Calculations on VMoCl4 (space group P2/c) with r²SCAN+U+rVV10 yield a magnetization M of 0.0 Bohr magnetons per atom.
Calculations on Ti3C2O2 (space group R-3m) with r²SCAN+rVV10 yield a magnetization M of 0.0 Bohr magnetons per atom.
With r²SCAN, we obtain for EuMgGe (space group Pnma) a magnetization M of 2.3 Bohr magnetons per atom.
With r²SCAN, we obtain for orthorhombic perovskite NaMgH3 a magnetization M of 0.0 Bohr magnetons per atom.